KSi3AsSe5 in P1, triclinic by HSE06 → computed electronic band gap 2.43 eV
AlAu4 in P4/mcc, tetragonal, no spin by r²SCAN → computed electronic band gap 0.00 eV [lab value: AlAu4 (cubic): band gap = 0 eV (metallic, no gap)]
ZnLi5GeAs in P-6m2, hexagonal, no spin by r²SCAN → E_form -0.60 eV per atom
Mg2ZrI6 in P-3m1 by r²SCAN+rVV10 → total magnetic moment per atom 0.00 μB per atom